Calculated properties

Al3GaP2As2 (space group P-1) by r2SCAN → formation energy from the elements -0.36 eV/atom
Nb2Sn2Te5SSe2 (space group Cm, monoclinic) by LDA (remark: doubtful: it includes the strain energy of another functional's geometry) → formation energy from the elements -0.36 eV/atom